{"compound": "Tc2La2Br", "space_group": "P6_3/mmc", "method": "r2SCAN+rVV10", "states at the Fermi level [per eV per atom]": 0.45}
{"compound": "Sc2Pt6Al15", "space_group": "Cmcm", "method": "r2SCAN", "states at the Fermi level [per eV per atom]": 0.30}
{"compound": "Pt12Sc2Ge7", "space_group": "P-6", "method": "r2SCAN", "states at the Fermi level [per eV per atom]": 0.26}
{"compound": "In4PtPd3Sr2", "space_group": "P-4m2", "method": "r2SCAN", "states at the Fermi level [per eV per atom]": 0.47}
{"compound": "Al2Ir3Nb", "space_group": "P4/mmm", "method": "r2SCAN", "states at the Fermi level [per eV per atom]": 0.28}
{"compound": "Al2MnCr2Mo", "space_group": "P4mm", "method": "r2SCAN", "states at the Fermi level [per eV per atom]": 0.46}
{"compound": "CaAg2Au", "space_group": "P21/c", "method": "r2SCAN", "states at the Fermi level [per eV per atom]": 0.32}
{"compound": "Co6Ca2P5", "space_group": "I4/mmm", "method": "r2SCAN", "states at the Fermi level [per eV per atom]": 0.44}
{"compound": "Bi2In2PtSe2", "space_group": "C2/m", "method": "r2SCAN+rVV10", "states at the Fermi level [per eV per atom]": 0.34}
{"compound": "NiPrSb2", "space_group": "P4/nmm", "method": "r2SCAN", "states at the Fermi level [per eV per atom]": 0.57}
{"compound": "Al3Ir2NiZrHf2", "space_group": "Amm2", "method": "r2SCAN", "states at the Fermi level [per eV per atom]": 0.42}
{"compound": "Al3GaPd4Y2", "space_group": "P-4m2", "method": "r2SCAN", "states at the Fermi level [per eV per atom]": 0.60}
{"compound": "Mn4BiSe8", "space_group": "R-3m", "method": "r2SCAN+rVV10", "states at the Fermi level [per eV per atom]": 0.30}
{"compound": "Rh5PdTe8", "space_group": "F-43m", "method": "r2SCAN", "states at the Fermi level [per eV per atom]": 0.51}
{"compound": "PtPdRhTa", "space_group": "I-4m2", "method": "r2SCAN", "states at the Fermi level [per eV per atom]": 0.55}
{"compound": "ZnRb2CsF6", "space_group": "P2_1/c", "method": "r2SCAN", "states at the Fermi level [per eV per atom]": 0.67}
{"compound": "InPd3Mg2Y3", "space_group": "Amm2", "method": "r2SCAN", "states at the Fermi level [per eV per atom]": 0.67}
{"compound": "VTi3S8", "space_group": "R-3m", "method": "r2SCAN+rVV10", "states at the Fermi level [per eV per atom]": 0.29}
{"compound": "Mg2Ni3Al9", "space_group": "C2/c", "method": "r2SCAN", "states at the Fermi level [per eV per atom]": 0.21}
{"compound": "GaZrMg2", "space_group": "P4/mmm", "method": "r2SCAN", "states at the Fermi level [per eV per atom]": 0.42}
{"compound": "Ga3Mg9Sr", "space_group": "C2/m", "method": "r2SCAN", "states at the Fermi level [per eV per atom]": 0.38}
{"compound": "AlCuPdNi", "space_group": "I-4m2", "method": "r2SCAN", "states at the Fermi level [per eV per atom]": 0.26}
{"compound": "PtMo4Ta5", "space_group": "P4/mmm", "method": "r2SCAN", "states at the Fermi level [per eV per atom]": 0.55}
{"compound": "CrMo14V", "space_group": "P4/mmm", "method": "r2SCAN", "states at the Fermi level [per eV per atom]": 0.48}